Computed values

## fifth intermediate in the aqueous cleavage of the Si-N bond of Si(CH3)(NH2)2-NHSiH3 (a cluster model of SiCN) by H2F3⁻, 3 further explicit waters, etchant at 1 mol/L, associative path; at this point: adduct
ωB97M-V/SMD//B3LYP-D4 results
Wiberg bond index of the Si–N bond to the leaving group: 0.39
IAO-derived charge of the silicon center: 1.72 e
IAO atomic charge on the departing N atom: -0.93 e

## first transition state in the aqueous cleavage of the Si-N bond of Si(OSi(OH)3)(OH)2-NHSiH3 (a cluster model of nitride with silica on it) by H2F3⁻, 3 further explicit waters, etchant at 1 mol/L, associative path; at this point: Si-F forms
ωB97M-V/SMD//B3LYP-D4 results
Wiberg bond index of the Si–N bond to the leaving group: 0.54
IAO-derived charge of the silicon center: 1.89 e
IAO atomic charge on the departing N atom: -0.96 e
forming-bond Si–F Wiberg index: 0.14

## transition state 3 of HF2⁻/NH4⁺ attack on the Si-N bond of the SiCN model cluster Si(CH3)2(NH2)-NHSiH3 in water, 3 further explicit waters, etchant at 1 mol/L, its parts already together, associative path; at this point: Si-N breaks
ωB97M-V/SMD//B3LYP-D4 results
Wiberg bond index of the Si–N bond to the leaving group: 0.16
IAO-derived charge of the silicon center: 1.69 e
IAO atomic charge on the departing N atom: -1.00 e

## the second transition state in the aqueous cleavage of the Si-N bond of Si(NH2)2(OH)-NH2 (a cluster model of silicon nitride) by acid hydrolysis with H3O⁺, 3 further explicit waters, etchant at 1 mol/L, associative path; at this point: H transfer
ωB97M-V/SMD//B3LYP-D4 results
Wiberg bond index of the Si–N bond to the leaving group: 0.41
IAO-derived charge of the silicon center: 1.76 e
IAO atomic charge on the departing N atom: -0.77 e

## fourth intermediate in the aqueous cleavage of the Si-N bond of Si(NHSiH3)(NH2)2-NH2 (a cluster model of silicon nitride) by HF with HCl, 3 further explicit waters, etchant at 1 mol/L, its parts already together, associative path; at this point: adduct
ωB97M-V/SMD//B3LYP-D4 results
Wiberg bond index of the Si–N bond to the leaving group: 0.44
IAO-derived charge of the silicon center: 1.74 e
IAO atomic charge on the departing N atom: -0.76 e
Wiberg bond index of the newly formed Si–O bond: 0.72

## second intermediate (INT2) in Si-N bond cleavage by H2F3⁻(aq) in silicon nitride represented by the cluster Si(NH2)(OH)2-NH2, 3 further explicit waters, etchant at 1 mol/L, associative path; at this point: adduct
ωB97M-V/SMD//B3LYP-D4 results
Wiberg bond index of the Si–N bond to the leaving group: 0.42
IAO-derived charge of the silicon center: 1.85 e
IAO atomic charge on the departing N atom: -0.78 e
Wiberg bond index of the newly formed Si–F bond: 0.48

## fourth intermediate in the aqueous cleavage of the Si-N bond of SiF2-NH in the ring SiF2NH(SiH2NH)3 (a cluster model of silicon nitride) by F⁻, 3 further explicit waters, etchant at 1 mol/L, associative path; at this point: adduct
ωB97M-V/SMD//B3LYP-D4 results
Wiberg bond index of the Si–N bond to the leaving group: 0.41
IAO-derived charge of the silicon center: 1.88 e
IAO atomic charge on the departing N atom: -0.94 e
Wiberg bond index of the newly formed Si–O bond: 0.53

## fifth intermediate in the aqueous cleavage of the Si-N bond of Si(CH3)(NH2)2-NHSiH3 (a cluster model of SiCN) by HF2⁻ with NH4⁺, 3 further explicit waters, etchant at 1 mol/L, its parts already together, associative path; at this point: adduct
ωB97M-V/SMD//B3LYP-D4 results
Wiberg bond index of the Si–N bond to the leaving group: 0.38
IAO-derived charge of the silicon center: 1.73 e
IAO atomic charge on the departing N atom: -0.91 e

## the first transition state in the aqueous cleavage of the Si-N bond of Si(CH3)(OH)2-NHSiH3 (a cluster model of SiCN) by two HF, 3 further explicit waters, etchant at 1 mol/L, its parts already together, associative path; at this point: Si-F forms
ωB97M-V/SMD//B3LYP-D4 results
Wiberg bond index of the Si–N bond to the leaving group: 0.53
IAO-derived charge of the silicon center: 1.78 e
IAO atomic charge on the departing N atom: -0.95 e
forming-bond Si–F Wiberg index: 0.15

## the third intermediate in the aqueous cleavage of the Si-N bond of Si(NH2)2F-N(SiH3)2 (a cluster model of silicon nitride) by water (helped by NH3), 3 further explicit waters, etchant at 1 mol/L, associative path; at this point: adduct
ωB97M-V/SMD//B3LYP-D4 results
Wiberg bond index of the Si–N bond to the leaving group: 0.66
IAO-derived charge of the silicon center: 1.80 e
IAO atomic charge on the departing N atom: -1.34 e
Wiberg bond index of the newly formed Si–O bond: 0.71

## second intermediate in the aqueous cleavage of the Si-N bond of Si(CH3)2(NH2)-NHSiH3 (a cluster model of SiCN) by HF with H3PO4, 3 further explicit waters, etchant at 1 mol/L, its parts already together, associative path; at this point: adduct
ωB97M-V/SMD//B3LYP-D4 results
Wiberg bond index of the Si–N bond to the leaving group: 0.44
IAO-derived charge of the silicon center: 1.64 e
IAO atomic charge on the departing N atom: -0.94 e
Wiberg bond index of the newly formed Si–F bond: 0.56

## second intermediate in the aqueous cleavage of the Si-N bond of Si(NHSiH3)2(NH2)-NHSiH3 (a cluster model of silicon nitride) by two HF, 3 further explicit waters, etchant at 1 mol/L, its parts already together, associative path; at this point: adduct
ωB97M-V/SMD//B3LYP-D4 results
Wiberg bond index of the Si–N bond to the leaving group: 0.53
IAO-derived charge of the silicon center: 1.76 e
IAO atomic charge on the departing N atom: -0.96 e
Wiberg bond index of the newly formed Si–F bond: 0.47

## the third intermediate in the aqueous cleavage of the Si-N bond of Si(NH2)2(OH)-NHSiH3 (a cluster model of silicon nitride) by HF, 6 further explicit waters, etchant at 1 mol/L, associative path; at this point: adduct
ωB97M-V/SMD//B3LYP-D4 results
Wiberg bond index of the Si–N bond to the leaving group: 0.78
IAO-derived charge of the silicon center: 1.78 e
IAO atomic charge on the departing N atom: -1.18 e

## first intermediate of hydrolytic Si-N bond scission in SiF3-NHSi(NH2)3, a cluster representing silicon nitride, in water, 3 further explicit waters, in pure water, associative path; at this point: adduct
ωB97M-V/SMD//B3LYP-D4 results
Wiberg bond index of the Si–N bond to the leaving group: 0.79
IAO-derived charge of the silicon center: 1.97 e
IAO atomic charge on the departing N atom: -1.20 e
Wiberg bond index of the newly formed Si–O bond: 0.46

## TS3, F⁻ cleavage of the Si-N bond of Si(OH)3-NHSiH3 (SiN_x cluster), aqueous, 2 further explicit waters, etchant at 1 mol/L, associative path; at this point: H transfer
ωB97M-V/SMD//B3LYP-D4 results
Wiberg bond index of the Si–N bond to the leaving group: 0.34
IAO-derived charge of the silicon center: 1.88 e
IAO atomic charge on the departing N atom: -0.95 e

## third transition state in the aqueous cleavage of the Si-N bond of Si(NHSiH3)2F-NHSiH3 (a cluster model of silicon nitride) by water (helped by acetic acid), 3 further explicit waters, etchant at 1 mol/L, associative path; at this point: H transfer
ωB97M-V/SMD//B3LYP-D4 results
Wiberg bond index of the Si–N bond to the leaving group: 0.51
IAO-derived charge of the silicon center: 1.79 e
IAO atomic charge on the departing N atom: -0.96 e